| Compound | Space group | Case | Theory | Remark | Surface formation energy [J m-2] |
|---|---|---|---|---|---|
| (105) Be2CuPt4 surface | I4/mmm | - | r2SCAN meta-GGA | - | 1.92 |
| (031) Ga2Ni3GeSi3 surface | Pmmn | NSP calculation | r2SCAN meta-GGA | - | 1.25 |
| MgNbOsIr | F-43m | (111) surface | r2SCAN meta-GGA | - | 3.07 |
| (100) ZnRb2SiO4 surface | I-4 | - | r²SCAN+rVV10 | - | 0.80 |
| Sr5(PO4)3Cl | P63/m | (10-11) surface | r2SCAN meta-GGA | - | 0.78 |
| TaTe | P4/nmm | (115) surface | r²SCAN+rVV10 | perhaps lowered by a distortion | 0.29 |
| YZrRe3Os | R3m | (10-14) surface | r2SCAN meta-GGA | - | 2.70 |
| (0001) MgBiTe surface | R-3m | - | r2SCAN meta-GGA | - | 0.05 |
| WFeAl2Si2 | F222 | (001) surface, no spin | r2SCAN meta-GGA | may be polar | 1.93 |
| (10-14) ScNaSe2 surface | R-3m | - | r2SCAN meta-GGA | - | 0.40 |
| (201) CuGeO3 surface | C2/m | - | r²SCAN+U+rVV10 | - | 0.29 |
| SrRu3O6 | C2/m | (11-1) surface | r2SCAN meta-GGA | - | 1.24 |
| (0001) TlNi2GeO7As surface | R-3 | - | r²SCAN+U+rVV10 | - | 0.17 |
| NaLiO | Pnma | (201) surface | r2SCAN meta-GGA | - | 0.58 |
| (100) AuRh5Mg6 surface | Cmmm | - | r2SCAN meta-GGA | - | 1.61 |
| (210) In4Au4Ba surface | P4_2/nmc | - | r2SCAN meta-GGA | - | 0.65 |
| (20-21) CuLa3SiS7 surface | P6_3 | - | r2SCAN meta-GGA | - | 0.77 |
| (101) FeN2O6 surface | P2_1/c | - | r²SCAN+U+rVV10 | - | 0.45 |
| (10-11) AgBaP surface | P6_3/mmc | - | r2SCAN meta-GGA | - | 0.71 |
| (111) Ti2ThCu2O7 surface | P4_22_12 | - | r2SCAN meta-GGA | - | 1.07 |
| (0001) Tc4Mo18Nb3S47 surface | P31m | - | r²SCAN+rVV10 | - | 0.20 |
| (010) YGeSb2 surface | Cmcm | - | r2SCAN meta-GGA | - | 0.06 |
| (001) Mo3AlSi2ON8H3 surface | Cm | - | r²SCAN+D4 | may be polar | 0.65 |
| SrLa3Cr2Ru2O12 | P1 | (11-2) surface | r2SCAN meta-GGA | - | 1.46 |
| (10-1) Cu2GdO4 surface | C2/c | - | r2SCAN meta-GGA | - | 1.60 |
| (11-20) CdMgCa3Sb2Te2 surface | R3m | - | r²SCAN+rVV10 | - | 0.77 |
| (100) ZnBa8B6N12 surface | Fd-3m | - | r2SCAN meta-GGA | perhaps lowered by a distortion | 0.88 |
| (11-1) PrLiSi2O6 surface | C2/c | - | r2SCAN meta-GGA | - | 0.89 |
| (001) Hf5U2Th2P10 surface | P-1 | - | r2SCAN meta-GGA | - | 1.35 |
| (20-21) SnIr2Te surface | P-6m2 | - | r2SCAN meta-GGA | - | 1.02 |
| TaMo7Ge4Si12 | I4/mmm | (001) surface | r2SCAN meta-GGA | - | 1.98 |
| (10-1) WCaN2 surface | P2_1/m | - | r2SCAN meta-GGA | - | 0.86 |